{"compound": "a-Al2O3/a-InGaZn4O7 stack", "system": "Zn atom (bonded to 3 O at 1.95 to 2.15 Å and 1 C at 2.13 Å; bonded to the added C; 2.0 Å into the amorphous InGaZn4O7 from the interface) at C on O's site with added H (charge 0; spin moment 1 μB; 1.4 Å into the amorphous InGaZn4O7 from the interface) in a stack", "method": "HSE", "remark": "one small model of the interface; includes a wider rearrangement of the stack; atoms move off their sites", "intrinsic-atomic-orbital (IAO) charge of Zn (ground state) [e]": 1.44}